DFT-HSE06 predicts that a neutral vacancy on the O sublattice (VO) (site 2 of 4) in tavorite LiNiSO₄F (relative to the pure elements, supercell of 32 atoms) has an energy of formation of 3.0 eV. GW (G0W0@PBEsol) gives monoclinic GaNbO₄ in P2/c, no. 13 a calculated band gap of 4.8 eV. MGGAC gives a two-dimensional (2D) nanosheet of Bi₂STeI₂ (remark: doubtful) an ionization energy of 6.7 eV. AM05 predicts that Na2YScSe4 in P2/m has a formation enthalpy of -1.6 eV/atom. DFT-PBEsol gives CoNi3Cu2 in P3m1 a lowest optical phonon frequency at Γ (imaginary shown as negative) of 71.55 cm^-1. DFT (LDA) gives the (100) surface of YCuBC in P4/nmm (5.3 Å film) a work function φ of 4.0 eV. DFT-r2SCAN gives rhombohedral Ba₆PtAu₂Zn in R3, no. 146 an electronic DOS in a window of about ±0.4 eV centered on the Fermi energy of 0.772 states/eV per atom. DFT-HSE06 gives tetragonal Ta₄Pt₅Zn in P4/mmm, no. 123 (remark: doubtful: it includes the strain energy of another functional's geometry) a formation enthalpy of -0.8 eV/atom.